Computed values

1. Cu2Ge4Sc3 in C2/m: r2SCAN meta-GGA average interband dielectric loss factor ε″ over the 800–2500 nm band 27
2. PdRh2 in P-3m1: r2SCAN meta-GGA ħω_p (intraband, unscreened) 7.65 eV, smallest principal Drude plasma energy ħω_p 7.03 eV, first (lowest) plasmon energy 8.58 eV, plasmonic figure of merit −ε′/ε″ at 633 nm 1.2, solar absorptivity of the opaque material 17 %, light transmittance τv of a 10 nm layer 13 %